FeIr3 in Pm-3m, No. 221 / r2SCAN meta-GGA / root-mean-square Fermi speed ⟨v_F²⟩^(1/2) 3.72 10⁵ m/s
SrWO3 in Pm-3m / r2SCAN meta-GGA / root-mean-square Fermi speed ⟨v_F²⟩^(1/2) 5.19 10⁵ m/s
RuIr3B in P3m1, No. 156 / r2SCAN meta-GGA / root-mean-square Fermi speed ⟨v_F²⟩^(1/2) 6.15 10⁵ m/s
CuRuO2 in R-3m / r2SCAN meta-GGA / root-mean-square Fermi speed ⟨v_F²⟩^(1/2) 3.24 10⁵ m/s / intermediate-to-minimum plasma frequency ratio 3.4
Ag7O8 in Fm-3m, No. 225 / r2SCAN meta-GGA / root-mean-square Fermi speed ⟨v_F²⟩^(1/2) 2.66 10⁵ m/s
Zr5Si3 in I4/mcm, No. 140 / r2SCAN meta-GGA / root-mean-square Fermi speed ⟨v_F²⟩^(1/2) 3.12 10⁵ m/s
UReB2 in Pnma, No. 62 / r2SCAN meta-GGA / root-mean-square Fermi speed ⟨v_F²⟩^(1/2) 1.58 10⁵ m/s
Y3P in Pnma, No. 62 / r2SCAN meta-GGA / root-mean-square Fermi speed ⟨v_F²⟩^(1/2) 1.67 10⁵ m/s
Ti3Rh5 in P2_1/m, No. 11 / r2SCAN meta-GGA / root-mean-square Fermi speed ⟨v_F²⟩^(1/2) 2.49 10⁵ m/s
RuGaAl in P4/nmm, No. 129 / r2SCAN meta-GGA / root-mean-square Fermi speed ⟨v_F²⟩^(1/2) 2.85 10⁵ m/s
CsPt3Pb4 in R-3m, No. 166 / r2SCAN meta-GGA / root-mean-square Fermi speed ⟨v_F²⟩^(1/2) 4.89 10⁵ m/s / intermediate-to-minimum plasma frequency ratio 3.8
Ta2RePd2 in I4/mmm, No. 139 / r2SCAN meta-GGA / root-mean-square Fermi speed ⟨v_F²⟩^(1/2) 4.35 10⁵ m/s
Lu3Ni4Ir2B3 in C222, No. 21 / r2SCAN meta-GGA / root-mean-square Fermi speed ⟨v_F²⟩^(1/2) 2.53 10⁵ m/s
m-Ni4B3 / r2SCAN meta-GGA / root-mean-square Fermi speed ⟨v_F²⟩^(1/2) 2.68 10⁵ m/s
ZrCuGe in Pnma / r2SCAN meta-GGA / root-mean-square Fermi speed ⟨v_F²⟩^(1/2) 3.91 10⁵ m/s
CsPt3Pb3 in R-3m, No. 166 / r2SCAN meta-GGA / root-mean-square Fermi speed ⟨v_F²⟩^(1/2) 4.58 10⁵ m/s / intermediate-to-minimum plasma frequency ratio 1.0
LaZnPb in P63/mmc / r2SCAN meta-GGA / root-mean-square Fermi speed ⟨v_F²⟩^(1/2) 3.44 10⁵ m/s / intermediate-to-minimum plasma frequency ratio 1.4
WReFe in P3m1, No. 156 / r2SCAN meta-GGA / root-mean-square Fermi speed ⟨v_F²⟩^(1/2) 6.53 10⁵ m/s / ω_p²(majority spin) − ω_p²(minority spin) -4.2 eV²
SrPdP in P63/mmc / r2SCAN meta-GGA / root-mean-square Fermi speed ⟨v_F²⟩^(1/2) 6.77 10⁵ m/s / intermediate-to-minimum plasma frequency ratio 7.3
ScAuGe in P-6m2 / r2SCAN meta-GGA / root-mean-square Fermi speed ⟨v_F²⟩^(1/2) 3.67 10⁵ m/s
ThIr2Si2 in P4/nmm, No. 129 / r2SCAN meta-GGA / root-mean-square Fermi speed ⟨v_F²⟩^(1/2) 3.89 10⁵ m/s / intermediate-to-minimum plasma frequency ratio 2.4
MnPd2Cu in Fm-3m / r2SCAN meta-GGA / root-mean-square Fermi speed ⟨v_F²⟩^(1/2) 9.04 10⁵ m/s / ω_p²(majority spin) − ω_p²(minority spin) 9.8 eV²
ThMn2Si2 in I4/mmm, No. 139 / r2SCAN meta-GGA / root-mean-square Fermi speed ⟨v_F²⟩^(1/2) 3.32 10⁵ m/s / ω_p²(majority spin) − ω_p²(minority spin) 0.0 eV²
YPtGe2 in Immm, No. 71 / r2SCAN meta-GGA / root-mean-square Fermi speed ⟨v_F²⟩^(1/2) 5.60 10⁵ m/s / plasma energy ratio max(ħω_p)/min(ħω_p) 1.71
MnCu2P2 in P-3m1 / r2SCAN meta-GGA / root-mean-square Fermi speed ⟨v_F²⟩^(1/2) 7.25 10⁵ m/s / ω_p²(majority spin) − ω_p²(minority spin) 16.8 eV²
Nb2NCl2 in R-3m, No. 166 / r2SCAN meta-GGA / root-mean-square Fermi speed ⟨v_F²⟩^(1/2) 3.39 10⁵ m/s / r2SCAN mean in-plane plasma frequency ω_p,∥ 4.16 eV
Mg2Ga5 in I4/mmm, No. 139 / r2SCAN meta-GGA / root-mean-square Fermi speed ⟨v_F²⟩^(1/2) 9.10 10⁵ m/s / intermediate-to-minimum plasma frequency ratio 1.4
Pa14Ni8Cu42Al in P-6, No. 174 / r2SCAN meta-GGA / root-mean-square Fermi speed ⟨v_F²⟩^(1/2) 0.79 10⁵ m/s
Hf6FeSb2 in P-62m, No. 189 / r2SCAN meta-GGA / root-mean-square Fermi speed ⟨v_F²⟩^(1/2) 2.93 10⁵ m/s
BaNi2Ge2 in I4/mmm, No. 139 / r2SCAN meta-GGA / root-mean-square Fermi speed ⟨v_F²⟩^(1/2) 5.63 10⁵ m/s / intermediate-to-minimum plasma frequency ratio 1.6
LaPdBi2 in P4/nmm, No. 129 / r2SCAN meta-GGA / root-mean-square Fermi speed ⟨v_F²⟩^(1/2) 5.13 10⁵ m/s / intermediate-to-minimum plasma frequency ratio 1.9
Ti2Sb in I4/mmm / r2SCAN meta-GGA / root-mean-square Fermi speed ⟨v_F²⟩^(1/2) 2.06 10⁵ m/s